According to DFT (r2SCAN), IrBaO3 (C2/c) has a magnetic moment of 0.20 μB/atom. Experimentally, IrBaO3 (9R, C2/m) has a saturation moment per atom of 0.006 μB (single crystal, weak ferromagnetism, approximate, below Tc). At the r²SCAN+rVV10 level, VS3 (P2_1/m) shows a magnetic moment of 0.00 μB/atom. According to DFT (r2SCAN), MgYb2Si2 (P4/mbm) has a magnetic moment of 0.00 μB/atom. At the r²SCAN+U level, MnPb2TeO6 (Fm-3m) shows a magnetic moment of 0.00 μB/atom. At the r²SCAN+U level, Ce2SeF4 (R-3m) shows a magnetic moment of 0.00 μB/atom. At the DFT (r2SCAN) level, Ca2Ru3O8 (C2/m) shows a magnetic moment of 0.00 μB/atom. According to DFT (r2SCAN), Cr4AlZnS8 (F-43m) has a magnetic moment of 0.90 μB/atom. According to r²SCAN+U, V3MgO8 (Cm) has a magnetic moment of 0.08 μB/atom. At the r²SCAN+U+rVV10 level, CoTl3Cl5 (I4/mcm) shows a magnetic moment of 0.00 μB/atom. According to r²SCAN+rVV10, NbMn2S6 (C2/m) has a magnetic moment of 0.58 μB/atom. According to r²SCAN+U+rVV10, VRbCl3 (P6_3/mmc) has a magnetic moment of 0.00 μB/atom. At the DFT (r2SCAN) level, pyrochlore Ru2Y2O7 shows a magnetic moment of 0.00 μB/atom.